Within WC, cubic Co3Ga (Pm-3m) (-1% isotropic strain within the (001) plane) is found to have a DOS near EF (about ±0.2 eV) of 1.601 states/eV per atom, a mean carrier speed at the Fermi energy of 1.486 10⁵ m/s, a spin polarisation in the vicinity of the Fermi level of -81.16 %, a maximum site-projected spin moment of 1.361 Bohr magnetons, a magnetocrystalline anisotropy energy (MAE, easy axis positive) of 0.000 meV/atom and a K_MCA (> 0 for an easy axis) of -0.007 MJ/m³.
Within DFT-HSE06, rhombohedral In2Ga2AsSb3 (R-3m) (uniaxial [0001] strain of -2.25%) (remark: doubtful) is found to have a DOS near EF (about ±0.2 eV) of 0.445 states/eV per atom.
Within DFT (LDA), rhombohedral lanthanum cobaltite (+1% isotropic strain within the (0001) plane) is found to have a DOS near EF (about ±0.2 eV) of 0.657 states/eV per atom.
tetragonal NbAlMo6 (P4/mmm) (+4.5% isotropic strain within the (001) plane) was studied in DFT-PBEsol, where its DOS near EF (about ±0.2 eV) equals 1.064 states/eV per atom, its E_strain equals 64.42 meV/atom and its half-trace of the in-plane stress tensor (compression negative) equals 13.67 GPa.